First-principles data

## baddeleyite (ZrO2), (Ge_{Zr}–Ca_{Zr}) defect complex, charge -2, atom: Ca with 7 O at 2.22 to 2.48 Å, part of the defect
r2SCAN results
Ca Bader charge q (ground state): 1.58 e